Calculations on Y5RuIr4(110) (P4/mmm, No. 123) (9.6 Å thin film) with PET-MAD-S 1.6 (machine-learned potential) yield a surface energy γ of 1.64 J m-2.